First-principles data

rhombohedral Pt2PdSi4 (space group R-3m), neutral silicon vacancy (VSi) (6-fold site), 28-atom cell, μ_i = μ_i(pure element) | hybrid DFT (HSE06) (remark: doubtful: it includes the strain energy of another functional's geometry) | defect formation energy 1.22 eV
Pt3Sn4 (space group R-3m), neutral Pt vacancy (next to 1 Pt and 7 Sn), 28-atom cell, Sn-rich | PET-MAD-S 1.6 (machine-learned potential) | defect formation energy 0.59 eV
trigonal MgCd2Te3 (space group P3m1), neutral magnesium vacancy (VMg) (site 1 of 2), 36-atom cell, μ_i = μ_i(pure element) | DFT (PBEsol) | defect formation energy 3.65 eV
tetragonal Sc2IrPd3Si4 (space group P-4m2), neutral silicon vacancy (VSi) (site 2 of 3), 40-atom cell, μ_i = μ_i(pure element) | DFT (r2SCAN) | defect formation energy 1.07 eV
Ga6Se5S (space group P3m1), neutral Se vacancy (site 2 of 5), 36-atom cell, from the pure elements | PET-OMat-S (machine-learned potential) (remark: doubtful: it includes the strain energy of another functional's geometry) | defect formation energy 2.30 eV
monoclinic AlNbO4 (space group C2/c), neutral hydrogen at an interstitial site (H_i), 24-atom cell, μ_i = μ_i(pure element) | r²SCAN+D3(BJ) | defect formation energy 0.93 eV
trigonal KCdSbCl6 (space group P312), neutral potassium interstitial (K_i), 27-atom cell, μ_i = μ_i(pure element) | MACE-MPA-0 (machine-learned potential) | defect formation energy -1.82 eV
V2Pt3Se5Te5 (space group P1), neutral Pt interstitial, 30-atom cell, from the pure elements | HSE06+D3(BJ) (remark: doubtful: it includes the strain energy of another functional's geometry) | defect formation energy -0.33 eV